Calculated properties

HSE06 predicts that an Ir-for-Ti substitution in rutile (titanium(IV) oxide) (charge +2, spin 3/2, about D2h symmetry, nucleus: O with 1 Ir at 1.94 Å and 2 Ti at 2.01 to 2.02 Å, 1.94 Å from the atom with the most spin, mean of 2 alike) has a spin-up minus spin-down p occupation in the atom's PAW sphere of 0.071 electrons.
HSE06 predicts that C on O's site next to Si on Ga's site in beta-Ga2O3 in C2/m (charge 0, spin 1/2, on the Ga site with 4 O at a mean 1.84 Å and the O site with 3 Ga at a mean 1.87 Å, about C1 symmetry, nucleus: O with 3 Ga at 1.85 to 1.94 Å, 2.97 Å from the atom with the most spin) has a spin-up minus spin-down p occupation in the atom's PAW sphere of 0.019 electrons.
HSE06 predicts that an O-for-N substitution neighboring an Al-for-B substitution in h-boron nitride (at the measured lattice, charge 0, spin 1/2, about Cs symmetry, nucleus: N with 2 B at 1.40 to 1.42 Å and 1 Al at 1.78 Å, 3.66 Å from the atom with the most spin, mean of 2 alike) has a spin-up minus spin-down p occupation in the atom's PAW sphere of 0.004 electrons.
HSE06 predicts that interstitial F neighboring a F-for-O substitution in m-zirconium(IV) oxide (charge +1, spin 1/2, on the O site with 3 Zr at a mean 2.09 Å, about C1 symmetry, nucleus: O with 3 Zr at 2.06 to 2.16 Å, 2.45 Å from the atom with the most spin) has a spin-up minus spin-down p occupation in the atom's PAW sphere of 0.085 electrons.
HSE06 gives a La-for-Hf substitution neighboring a La-for-Hf substitution in o-hafnium(IV) oxide in Pca21 (charge -1, spin 1/2, about C1 symmetry, nucleus: O with 3 Hf at 2.07 to 2.14 Å, 2.68 Å from the atom with the most spin) (remark: this charge is never the stable one; the defect's images may have set the spin's place; the electron may be partly the host's own) a spin-up minus spin-down p occupation in the atom's PAW sphere of 0.029 electrons.
HSE06 predicts that a Ni-for-Ge substitution in rutile germanium(IV) oxide (charge -2, spin 1, about D2h symmetry, nucleus: O with 3 Ge at 1.86 to 1.90 Å, 4.38 Å from the atom with the most spin, mean of 2 alike) has a spin-up minus spin-down p occupation in the atom's PAW sphere of 0.002 electrons.
HSE06 predicts that a S-for-N substitution neighboring a Mn-for-Ga substitution in wurtzite gallium mononitride in P63mc (charge 0, spin 5/2, about Cs symmetry, nucleus: N with 3 Ga at 1.91 Å and 1 Mn at 2.03 Å, 2.03 Å from the atom with the most spin) has a spin-up minus spin-down p occupation in the atom's PAW sphere of 0.019 electrons.
HSE06 predicts that a Hf-for-Y substitution neighboring a Ge-for-Y substitution in cubic yttrium sesquioxide (charge -1, spin 1/2, on the Y site with 6 O at a mean 2.28 Å and the Y site with 6 O at a mean 2.28 Å, about C1 symmetry, nucleus: O with 3 Y at 2.18 to 2.24 Å, 2.95 Å from the atom with the most spin) has a spin-up minus spin-down p occupation in the atom's PAW sphere of 0.012 electrons.